Simulation summary

Task: estimate the HSE06 result for C16H16N2O10Zn [P1].
Answer: computed direct band gap 4.11 eV and computed band gap including spin-orbit coupling 4.01 eV

Task: estimate the r2SCAN+rVV10 result for C10H12N4O4 [P2_1].
Answer: computed direct band gap 3.95 eV

Task: estimate the r2SCAN+rVV10 result for the thallium dysprosium gallium iodide Tl2DyGaI6 [R3] (remark: 4f levels left out).
Answer: computed direct band gap 2.86 eV, computed band gap including spin-orbit coupling 2.62 eV and computed smallest direct gap including spin–orbit coupling (SOC) 2.69 eV

Task: estimate the r2SCAN+rVV10 result for the sodium beryllium telluride Na2BeTe2 [Ibam].
Answer: computed direct band gap 2.91 eV and computed band gap including spin-orbit coupling 2.38 eV

Q: What does HSE06 give for Ca4BiTe2I [I4/mmm]?
A: The computed direct band gap is 1.67 eV, the computed band gap including spin-orbit coupling is 1.26 eV and the computed smallest direct gap including spin–orbit coupling (SOC) is 1.26 eV.

Q: What does r²SCAN give for the rubidium magnesium cadmium fluoride Rb2Mg3CdF12 [R-3m]?
A: The computed direct band gap is 0.14 eV.

Q: What does HSE06 give for the sodium praseodymium promethium sulfide Na3PrPm2S6 [C2/m] (remark: 4f levels left out)?
A: The computed direct band gap is 3.37 eV.

Task: estimate the HSE06 result for the potassium ruthenium fluoride K2RuF8 [C2/m].
Answer: computed direct band gap 3.56 eV